First-principles data

According to DFT (PBEsol), Pt substituting for Fe in Co2FeAl in Fm-3m (1 in 8) has an a of 5.655 Å, an average nearest-neighbor distance at the 8-coordinate dopant site of 2.503 Å and a ΔV/V (per-atom volumes) of 1.520 %.
At the rVV10 level, a two-dimensional crystal of monoclinic InGa5Te4S2 in #8 (number of layers: 1) shows an average electron effective mass of 0.30 m₀.
At the DFT-LDA level, a (010)-oriented monoclinic Ir2Sn3 surface in #15 (film thickness 12.0 Å) shows an average DOS within approximately ±0.2 eV of the Fermi level of 0.375 states/eV per atom.
At the DFT (PBEsol) level, tetragonal SrPd2P4 in #139 shows a theoretical bandgap of 0.00 eV.
According to r2SCAN+SOC, a (001)-oriented monoclinic Pt3Cu4 surface in #12 (film thickness 12.2 Å) has an average DOS within approximately ±0.2 eV of the Fermi level of 0.585 states/eV per atom.
According to r2SCAN meta-GGA, a (100)-oriented tetragonal AgIn8 surface in #139 (film thickness 14.7 Å) has a specific surface energy of 0.41 J/m^2.
According to AM05, triclinic Y5BiSc2O12 in #1 (remark: doubtful: it includes the strain energy of another functional's geometry) has an E_form of -3.25 eV atom⁻¹.
At the PBEsol+DMFT level, Co2AgAl2 in I4/mmm shows a theoretical bandgap of 0.00 eV.
According to r2SCAN+D3(BJ)-ATM, tellurium-site arsenic in trigonal Mo3S3Se2Te in #156 (1 in every 4 substituted) has a ΔE_sub of 0.25 eV.
At the DFT (PBEsol) level, cubic MgAuSb in #216 shows a volume of 22.4 Å³ per atom.
According to r2SCAN meta-GGA, a neutral titanium-on-germanium antisite in tetragonal Ti2VGe2 in #127 (relative to the pure elements, supercell of 30 atoms) has an E_form of 2.95 eV.
According to DFT-LDA, a neutral missing tellurium atom (site 2 of 3) in monoclinic Zn8SSe4Te3 in #6 (relative to the pure elements, supercell of 32 atoms) has an E_form of 3.07 eV.
At the HSE06 hybrid DFT level, silicon-site tungsten in orthorhombic Cu2ZnSiS4 (1 in every 4 substituted) shows a ΔE_sub of 2.33 eV.
According to PBEsol+SOC, a neutral Al vacancy in MgAl2GeN4 in I-42m (40-atom cell) has a net spin magnetization integrated over the cell of 3 μB, a largest local magnetic moment (spin contribution) of 0.417 μB and a maximum absolute m_orb over all atomic sites of 0.000 μB.
At the DFT (PBEsol) level, orthorhombic Ca4CoNi3O4 in #69 shows a net spin moment of 0.09 μ_B/atom.
According to HSE06 hybrid DFT, monoclinic Ta3V2C5 in #12 has a theoretical bandgap of 0.00 eV.